DFT results

## gas-phase dissociation BMe2(CH2tBu)⁺ → BMe2⁺ + CH2tBu
ωB97M-V//ωB97X-D3(BJ) results
remark: not checked against measurements
D(0 K): 1.11 eV

## gas-phase reaction Se(OiPr)2 → Se(OiPr) + OiPr
a collision-limit estimate on ωB97M-V//PBE0-D3(BJ) results
remark: not checked against measurements
log10(k∞,max/s⁻¹) at 200 °C: -6.4
log10(k∞,max/s⁻¹) at 300 °C: -1.7
log10(k∞,max/s⁻¹) at 400 °C: 1.6

## SiH3Cl adsorbed on Si-terminated NiSi2(111) precovered with 2.6 dmap per nm², 1.54 nm² cell, dmap: 1-dimethylamino-2-propoxide
rev-vdW-DF2 results
remark: an adsorbed state may be short-lived
Bader charge on the adsorbate (net): -0.07 e
adsorption-induced work function change: 0.25 eV
highest adsorbate normal-mode frequency (harmonic approximation): 2227 cm^-1

## a-InGaO (In:Ga = 3:1), In atom (bonded to 4 O and 1 H; to 5 O without the defect; 2.03 Å from the defect) at an O vacancy holding one H (charge -1; as H on metal; the missing O was bonded to 4 In; nearest metals Ga at 1.6 Å, In at 2.2 Å, In at 2.3 Å, In at 2.6 Å and In at 3.7 Å)
HSE06 on r²SCAN geometries results
remark: such values missed their lab check, which had only other elements; a learned potential made the glass; it may ionize in a larger cell; metals trap two of the electrons, and in HSE06 such forms are almost never as stable as charge +1
quadrupole coupling constant C_Q of ¹¹⁵In: 303 MHz

## hydroxylated rutile SnO2(110), with 4.7 terminal OH and 4.7 bridging OH per nm², after adsorbing 0.8 HF per nm², 1.29 nm² surface cell
rev-vdW-DF2//r²SCAN+rVV10 results
remark: sensitive to the slab's thickness
ΔV_vac relative to the unmodified surface, referenced to the bulk-like potential in the slab interior: 0.10 eV

## O vacancy whose neighbors include 2 N in place of 2 O, near the interface of a-Al2O3 on a-In3GaZn2O8, in the amorphous Al2O3, 0.4 Å away from interface 1
TASK results
remark: one site in one model; the glass itself may hold the carrier; the same calculation in HSE06 missed its lab check
defect level (+1/0) above EV of a-In3GaZn2O8: 0.93 eV

## H_i in a-In-Zn-O (In:Zn = 1:5), in charge state -1, with hydrogen bound to three zinc atoms (1.66, 1.76, 2.22 Å) and 2.39 Å from the nearest oxygen
DFT-r2SCAN results
remark: a learned potential made the glass; this method's wavenumbers just missed their lab check
frequency of the highest harmonic H mode: 1575 cm^-1
Bader charge on H: -0.46 e

## MgO (Fm-3m), N on O's site next to a vacancy of Mg, in its lowest form at each charge
DD-r²SCAN results
remark: not checked against measurements
(+/−) level relative to the valence band maximum: 2.94 eV
shift per unit pressure of the (+1/-1) defect level measured from the valence band edge, ET − EV: -7 meV/GPa
pressure coefficient of the depth of the (+1/-1) charge transition level below the conduction band edge: 72 meV/GPa